Simulation summary

Calculations on Cs2AgAuTe2 (space group P-6m2) with N12 yield a volume of 37.1 Å³ per atom.